Simulation summary

HSE06 hybrid DFT run on N_O defect in a-In-Ga-Zn-O with a cation ratio of In:Ga:Zn = 3:1:2, at the position of a host O atom formerly bound to In (2.08 Å), In (2.09 Å) and In (2.12 Å) (remark: a learned potential made the glass; not checked against measurements, and a related check on crystals missed; a single hole may be bound too weakly; one site in one model) finished: donor level (0/+) below Ec = 0.92 eV, acceptor level (-/0) below Ec = 0.20 eV, donor level (0/+) above Ev = 1.24 eV, acceptor level (-/0) above Ev = 1.95 eV
r2SCAN meta-GGA run on tetragonal perovskite PbTiO3, tin-for-titanium substitution finished: shortest Sn–O bond length, q = 0 = 1.97 angstrom, Sn displacement from the ideal lattice site, charge state 0 = 0.05 angstrom
transition-state theory on optB88-vdW//r2SCAN+rVV10 (no better than guessing on published processes) run on clean Mo(110) vs. amorphous SiO2 with 4.1 OH/nm², initial uptake of trimethylaluminium with no inhibitor, P_prec = 10 Pa (remark: r2SCAN+rVV10 missed its lab check on sticking probabilities; first steps on ideal surfaces, not a film's selectivity; one patch of a glass that a learned potential made; the slab has a lower form; this approach missed its lab check on selectivity; uptake on Mo(110) may be too high) finished: log10 of the uptake selectivity for Mo(110) over SiO2 (ratio of rates) at 150 °C = 0.0, log10 of the uptake selectivity for Mo(110) over SiO2 (ratio of rates) at 250 °C = 0.0, log10 of the uptake selectivity for Mo(110) over SiO2 (ratio of rates) at 350 °C = 0.0
harmonic transition-state theory on optB88-vdW//rev-vdW-DF2 run on Br loss from adsorbed MoBr3 to give MoBr2* and Br* on β-Mo2N(001) with Mo/N termination (remark: the same calculation in rev-vdW-DF2 missed its lab check on barriers; no saddle, as the path falls straight to the products; a reactant or product has no intact minimum) finished: log10 of the reverse rate constant in s⁻¹ at 300 °C, per site at unit coverages = 6.3
HSE06 ΔSCF on r2SCAN+rVV10 geometries run on bare Si(100) p(2×2) surface with tilted dimers, O atom (bonded to C, and to Si of the surface; O-C 1.20 Å, O-surface Si 1.95 Å) of intact adsorbed Cr(CO)6, adsorbed at a surface density of 0.85 × 10¹⁴ per cm² (remark: its lab check passed, but had no case like this; less sure, as electrons probably drifted into a level that the hole pulls down) finished: EB(O 1s) (adsorbate-free surface E_vac = 0, calibrated to one experimental line) = 538.71 eV
harmonic transition-state theory on RPBE//rev-vdW-DF2 run on O3* → O2* + O* on Ir(111) precovered with 5.8 O/nm², in-plane cell area 1.03 nm² (remark: an adsorbed state may be short-lived; it may split as it lands; no saddle was found on the path) finished: log10 of the forward rate coefficient in s⁻¹ at 200 °C = 13.0, log10 of the forward rate coefficient in s⁻¹ at 300 °C = 13.0, log10 of the forward rate coefficient in s⁻¹ at 400 °C = 13.1
HSE06 on r2SCAN geometries run on SiGe (F-43m) with Sb on 1.56% of the Ge sites (3.7×10²⁰ cm⁻³), ordered alloy, periodic array of neutral dopants, at the undoped r2SCAN lattice, no spin-orbit coupling (remark: not checked against measurements) finished: impurity scattering potential for electrons (rms matrix element times cell volume) at q = 0.57 Å⁻¹ and 0.04 eV from the conduction band edge = 7 eV Å³
ωB97X-D3(BJ) run on protolysis transition state (TiCl4 + (CH3)2NNH2 → Ti(CH3N(CH3)NH)Cl3 + HCl, gas phase), singlet-state reaction finished: r(H–Cl) for the bond being formed = 1.52 angstrom, H–Cl Mayer bond order (forming bond) = 0.60